Simulation summary

We ran r²SCAN+rVV10 with HSE06 band edges on H_i in CaGa2Se4 (space group I422, No. 97) (in the growth that favours it most) and found that its formation energy in the +1 charge state with the Fermi level at the valence band maximum is 0.39 eV, its formation energy in the -1 charge state with the Fermi level at the valence band maximum is 3.79 eV and its formation energy in the -2 charge state with the Fermi level at the valence band maximum is 7.12 eV.
When N on Sn's site in half-Heusler ZrNiSn (space group F-43m) is calculated with r²SCAN with HSE06 band edges (remark: further charges may be stable), the ZPL (e⁻ capture at q = +1) is 0.30 eV, the E_rel (e⁻ capture at q = +1) is 0.10 eV, the photoluminescence peak energy for radiative recombination of a conduction-band electron with the defect in charge state +1 is 0.20 eV and the photoluminescence linewidth at 300 K for recombination of a conduction-band electron with the defect in charge state +1 is 0.17 eV.
We ran r2SCAN meta-GGA on a Hf3Fe2Si3(010) slab (space group Cmcm, No. 63) (2 Hf termination above 2 Si) and found that its azimuthally averaged tensile surface stress is 1.3 N/m.
When a Ni2ZrSn(111) slab (space group Fm-3m, No. 225) (a half-occupied layer of Sn termination above Ni) is calculated with r2SCAN meta-GGA, the azimuthally averaged tensile surface stress is 1.9 N/m.
When the (010) surface of AgInTeSe (space group Cc) (ending in Ag over InTeSe, from the bulk band edges) is calculated with HSE06 hybrid DFT, the CBM depth below vacuum is 4.73 eV.
When a SrTe3O8(110) slab (space group P42/m, No. 84) (a half-occupied layer of Sr termination above O, from the bulk band edges) is calculated with r2SCAN meta-GGA, the CBM depth below vacuum is 2.24 eV.
We ran r²SCAN with HSE06 band edges on Zr on Tb's site in Rb2TbYO4 (space group P-3m1) (remark: further charges may be stable) and found that its zero-phonon line (ZPL) for hole capture at q = 0 is 4.49 eV, its lattice relaxation energy for hole capture by the 0 charge state is 1.04 eV, its average phonon energy for hole capture in charge state 0 is 57 meV, its lower bound on the Huang–Rhys factor S for hole capture in charge state 0 is 18.2, its classical barrier ΔEb for non-radiative hole capture in the 0 charge state is 2.85 eV and its peak emission energy Eem for hole capture at charge 0 (if radiative) is 3.45 eV.
When La on Ca's site in CaTi2O5 (space group Pbam) is calculated with r²SCAN with HSE06 band edges (remark: further charges may be stable; Its formation energy is below zero at every Fermi level, so either the crystal takes up this defect in bulk, or a competing phase that would limit it isn't listed), the number of unpaired electrons per defect of charge +1 is 0.00 and the number of unpaired electrons per defect of charge 0 is 1.
When a Nb8Ru(101) slab (space group I4/mmm, No. 139) (3 Nb termination above Nb2Ru) is calculated with r2SCAN meta-GGA, the work function φ is 3.62 eV.
When neutral V_Ba in BaPt2Ga2 (space group P21/c, No. 14) (Ba-rich) is calculated with r2SCAN meta-GGA, the energy of formation with atoms fixed at their unrelaxed positions is 3.62 eV and the total magnetic moment change ΔM is 0.0 μ_B.
When K on Er's site in KErO2 (space group R-3m) (in the growth that favours it most) is calculated with r²SCAN with HSE06 band edges (remark: further charges may be stable), the defect formation energy at mid-gap is -0.32 eV.
When a CuB2S4O16(100) slab (space group P-1, No. 2) (O termination above O) is calculated with r2SCAN meta-GGA, the outward shift δz of outer O atoms with respect to mid-slab is -0.03 Å.
When a Mg4RhPd(100) slab (space group P4/mmm, No. 123) (Mg2Rh termination above Mg2Pd) is calculated with r2SCAN meta-GGA, the work function φ is 3.63 eV.
When vanadium replacing indium in CdIn2GeAs4 (space group I-42m, No. 121) (in the growth that favours it most) is calculated with r²SCAN+rVV10 with HSE06 band edges, the formation energy in the +2 charge state with the Fermi level at the valence band maximum is 1.68 eV, the formation energy in the +1 charge state with the Fermi level at the valence band maximum is 1.16 eV, the formation energy in the 0 charge state with the Fermi level at the valence band maximum is 1.03 eV and the formation energy in the -1 charge state with the Fermi level at the valence band maximum is 2.10 eV.
When the (11-1) surface of Cu2MgSiTe3S (space group Cm) (ending in half a plane of Mg over S, from the bulk band edges) is calculated with HSE06 hybrid DFT, the CBM depth below vacuum is 4.23 eV.
When Ta and W on each other's sites in TaW3 (space group Fm-3m) (charge: 0) is calculated with r2SCAN meta-GGA, the close anti-site pair energy is 0.03 eV.
We ran r2SCAN meta-GGA on an ErPt2Si2(112) slab (space group P4/nmm, No. 129) (PtSi termination above Er2Pt2Si2) and found that its surface energy σ is 1.29 J m⁻².
We ran r2SCAN meta-GGA on the (11-20) surface of LiSr3RuO6 (space group R-3c) (ending in 2 Sr over 2 O) and found that its surface energy σ is 1.09 J m⁻².
We ran r2SCAN meta-GGA on a substitutionally disordered alloy of Bi2O2Te0.75Se0.25 (space group I4/mmm, No. 139) and found that its mixing energy is 3.8 meV atom⁻¹, its regular-solution interaction parameter is 0.100 eV per shared site, its volumetric mass density is 9.32 g cm⁻³ and its relative volume deviation from Vegard's law is 1.2 %.
We ran HSE06 hybrid DFT on H_i in scheelite-type BaWO4 and found that its ε(+1/-1) − Ev is 4.25 eV and its Ec − ε(+1/-1) is 2.07 eV.
When an AgCd2AlS4(101) slab (space group I-42m, No. 121) (a half-occupied layer of Ag termination above S) is calculated with r2SCAN meta-GGA, the surface energy σ is 0.50 J m⁻².
We ran r2SCAN meta-GGA on a Cu5Sn2S7(112) slab (space group C2, No. 5) (Cu5Sn termination above Sn) and found that its work function φ is 4.57 eV.
When Cl_S in CdS (space group P63mc, No. 186) (site 2b at 1/3 2/3 0.44, in the growth that favours it most) is calculated with r²SCAN+rVV10 with HSE06 band edges, the formation energy in the +1 charge state with the Fermi level at the valence band maximum is -1.26 eV and the formation energy in the 0 charge state with the Fermi level at the valence band maximum is 0.89 eV.
When a Ti2ON(100) slab (space group P4/mmm, No. 123) (a half-occupied layer of TiO termination above TiN) is calculated with r2SCAN meta-GGA, the surface energy σ is 2.00 J m⁻².